Calculated properties

[r²SCAN] Rh8Cr (I4/mmm): colour CIELAB (L*) = 90, colour CIELAB (a*) = 2, colour CIELAB (b*) = 1, colour CIELAB (C*) = 2
[r²SCAN] AlMnCr2 (Immm): colour CIELAB (L*) = 75, colour CIELAB (a*) = -1, colour CIELAB (b*) = -1, colour CIELAB (C*) = 1